Calculated properties

crystal & system & theory & substitution energy [eV] \\
\hline
elpasolite-type K$_{2}$LiFeF$_{6}$ & Br$_\text{F}$ defect, on 1 of 24 sublattice sites & r2SCAN & 3.70 \\